| Formula | Space group | Case | Theory | Average DOS within approximately ±0.4 eV of the Fermi level [states/eV per atom] |
|---|---|---|---|---|
| cubic Nb6RhAu | Pm-3, cubic | - | OFR2 | 1.016 |
| tetragonal LaAl4 | I4/mmm, tetragonal | point defect B_i^×, cell size N_atoms = 25 | DFT-LDA | 0.454 |